Computed values

Within DFT (PBEsol), In3Ga3P5As (space group P3m1) is found to have a volume of 23.1 Å³ per atom.
AgAlOSe (space group #129) was studied in HSE06 hybrid DFT, where its calculated band gap equals 0.00 eV.
Within HSE06 hybrid DFT, Sr2PtCu (space group P63/mmc) (-3% biaxial strain in the (0001) plane) is found to have a calculated band gap of 0.00 eV.
Within MACE-MPA-0 (machine-learned potential), FeIr₄Mg₃ (space group #123) is found to have a lowest optical phonon at the zone centre (negative if imaginary) of 69.13 cm⁻¹.
HfPdAu₆ (space group #12) (C2/m site ordering, fraction of unlike pairs = 83%) was studied in DFT (PBEsol), where its formation energy equals -0.27 eV per atom.
Within DFT-LDA, BaHfAs2O8 (space group C2/m) (remark: doubtful) is found to have a hole mass (harmonic mean over directions) of 3.782 m_e.
Within DFT (PBEsol), Li₅CuO₂Te (space group #123) is found to have a density of 3.331 g/cm³, a mean distance to the nearest neighbour of 2.052 Å, a lattice constant a of 4.015 Å, a lattice constant c of 7.974 Å and a mean distance from the Li site to its 2 nearest neighbours of 2.056 Å.
Within SevenNet-l3i5 (machine-learned potential), CdCu₃O₄ (space group #166) (remark: without LO-TO splitting) is found to have a highest zone-center phonon of 400 cm⁻¹.